r2SCAN+rVV10 on r2SCAN geometries run on Al in No. 225, decohesion at a (111) layer of cobalt atoms substituting for aluminum, Co areal density 3.63 nm⁻², i.e. 1 per 4 in-plane primitive cells, uncharged cell, interlayer spacing 2.30 Å at the cut (remark: not checked against measurements) finished: change in the rigid work of separation per Co atom (from the pure crystal's) = 0.49 eV, peak traction (in rigid separation, estimated at r2SCAN's peak opening) = 16.4 GPa, relative change in the peak traction (from the pure crystal's, estimated at r2SCAN's peak opening) = 16.9 %